* KLiCeS3 in P21/m, No. 11: r²SCAN+rVV10 elastic constant (C44) 21.1 GPa, elastic constant (C55) 16.5 GPa, elastic constant (C66) 20.5 GPa, elastic constant (C15) 4.2 GPa, elastic constant (C25) 3.0 GPa, elastic constant (C35) 9.3 GPa
* Cu5Au5Al2 in C2/m, No. 12: DFT-r2SCAN elastic constant (C46) 1.7 GPa
* Sr2P2S6 in P21/c, No. 14: DFT-r2SCAN elastic constant (C11) 43.4 GPa, elastic constant (C12) 22.0 GPa, elastic constant (C13) 25.0 GPa, elastic constant (C22) 47.5 GPa, elastic constant (C23) 25.9 GPa, elastic constant (C33) 53.8 GPa
* Ti3C2As in P63/mmc: DFT-r2SCAN elastic constant (C11) 295 GPa, elastic constant (C12) 173 GPa, elastic constant (C13) 141 GPa, elastic constant (C33) 331 GPa, elastic constant (C44) 165 GPa